Calculated properties

crystal  symmetry  case  method  lowest ω_opt(Γ) (< 0 if imaginary) [1/cm]  mean high-frequency relative permittivity  n_avg (long-wavelength limit, mean over directions)
Li2AlIrO4 (lithium aluminum iridium oxide)  P2/m  -2% biaxial strain in the (100) plane  GGA-PBEsol  161.1  4.496  2.120